DFT results

| crystal | symmetry | method | longitudinal speed of sound in a polycrystal [km/s] | transverse speed of sound in a polycrystal [km/s] | elastic Debye temperature [K] |
|---|---|---|---|---|---|
| Cu2P | Fm-3m | MACE-MPA-0 (machine-learned potential) | 5.234 | 2.687 | 371.9 |
| Ir3Rh3TiAl | Fmmm | PBEsol | 5.640 | 3.030 | 419.9 |